Calculated properties

According to HSE06 (partly with r²SCAN force constants) + T-matrix and Boltzmann transport, a substitutional N atom in cubic C [Fd-3m] (charge state +1, free-carrier scattering neglected) (remark: the same calculation in r2SCAN missed its lab check on dopants that give free carriers) has a defect concentration for a 10% reduction in lattice thermal conductivity at 300 K of 4.4e+19 cm^-3.
According to PBEsol (partly with r²SCAN force constants) + T-matrix and Boltzmann transport, Sn-site Nb in rutile SnO2 (q = +1, without phonon-carrier scattering, orientational average) (remark: the same calculation in r2SCAN missed its lab check on dopants that give free carriers; the defect's scattering is probably a little low; the change in the bonds probably reaches beyond the atoms calculated) has a defect concentration for a 10% reduction in lattice thermal conductivity at 300 K of 6.9e+19 cm^-3.
At the r²SCAN + T-matrix and Boltzmann transport level, C-site Cl in zincblende SiC (charge state +3, free-carrier scattering neglected) (remark: this method missed its lab check on dopants that give free carriers; the defect's scattering is probably a little low; may not be converged in the phonon mesh) shows a defect concentration for a 10% reduction in lattice thermal conductivity at 300 K of 5.2e+18 cm^-3 and a defect concentration for a 50% reduction in lattice thermal conductivity at 300 K of 1.1e+20 cm^-3.
According to HSE06 (partly with r²SCAN force constants) + T-matrix and Boltzmann transport, N-site C in β-Si3N4 [P6_3/m] (N site at Wyckoff 2c (3-fold axis), q = -1, without phonon–carrier scattering, orientational average) (remark: the same calculation in r2SCAN missed its lab check on dopants that give free carriers; the defect's scattering is probably a little low; the change in the bonds probably reaches beyond the atoms calculated; this method makes the pure crystal's conductivity far too high; a defect's relative effect may be much too large) has a defect concentration for a 10% reduction in lattice thermal conductivity at 300 K of 7.6e+19 cm^-3.